First-principles data

Task: estimate the optB88-vdW//rev-vdW-DF2 result for the reaction BH3* → BH2* + H* on Ir(211) precovered with 3.7 B per nm² (1.09 nm² cell) (remark: not checked against measurements; a bond is so stretched that an adsorbate may be little more than its pieces; an adsorbed state may be short-lived).
Answer: surface reaction energy ΔE, each adsorbate in its own cell 0.13 eV

Task: estimate the PBE0-D3(BJ)/SMD//B3LYP-D4 with no outer waters and a literature proton hydration energy result for the aqueous reduction reaction [TiF(H2O)5]³⁺ + e⁻ ⟶ [TiF(H2O)5]²⁺ (remark: the same calculation in ωB97M-V/SMD missed its lab check; the method's mean absolute error on like measurements is 0.38 V).
Answer: standard electrode potential vs SHE 1.74 V

Q: What does DD-PBE0 on HSE06 geometries give for the scandium–silicon complex (Sc_Al–Si_Al) in aluminum nitride AlN (charge 0, spin 1/2, about C1 symmetry, nucleus: Al with 4 N at 1.87 to 1.90 Å, 5.29 Å from the atom with the most spin)?
A: The ²⁷Al quadrupolar coupling constant is 2.55 MHz and the N↑ − N↓ in the atom's Voronoi cell is 0.007 electrons.

Task: estimate the BEEF-vdW on rev-vdW-DF2 geometries result for an ordered monolayer of the alcohol C12H26O (R-OH → RO* + ½ H2, R = dodecyl) on clean Al(111) (2-molecule cell, 4.15 molecules/nm²) (remark: not checked against measurements).
Answer: substrate work function before coating 4.27 eV

Q: What does r2SCAN meta-GGA give for Y at the Σ11 (332) symmetric tilt grain boundary about [1-10] in bcc Mo (most stable solute configuration, Γ = 1/0.93 atoms/nm²)?
A: The d_min(Y-Mo) at the Y solute is 2.85 Å, the Bader partial charge of the Y impurity atom is 1.39 e and the V_Vor(Y solute) is 19.7 Å3.

Task: estimate the LDA on PBEsol geometries result for randomly placed W atoms on Ta sites in Ta (Im-3m) (6.0 per 100 lattice sites).
Answer: Fermi-level DOS per atom 1.1 states/(eV atom)

Q: What does r²SCAN+rVV10 give for a bilayer of WSiGeN4 (N-Si-N-W-N-Ge-N from the bottom) in AbBcBbA BcCaCcB stacking (stacking sequence read from the bottom up, capital letters denote anions) (remark: not checked against measurements)?
A: The Ev(Γ) vs. top-surface vacuum level is -5.550 eV, the layer-resolved VBM weight (layer 1, numbered bottom to top) is 3 %, the layer-resolved VBM weight (layer 2, numbered bottom to top) is 97 %, the vacuum-aligned CBM at K (top-side vacuum reference) is -4.146 eV, the CBM weight on layer 1 from the bottom is 100 % and the CBM weight on layer 2 from the bottom is 0.00 %.

Task: estimate the DD-r²SCAN + one-dimensional multiphonon theory with HSE06 coupling result for the gallium–iron complex (Ga_Si–Fe_i) in Si (spin magnetic moments of 4 and 3 μB in charge states +1 and 0, respectively) (remark: the carrier changes its orbital on the way; from an extrapolated curve; other routes probably dominate; such values missed their lab check badly, and real capture can be far faster).
Answer: direct multiphonon-emission cross section for valence-band hole capture at 300 K, q = 0 4.1e-17 cm²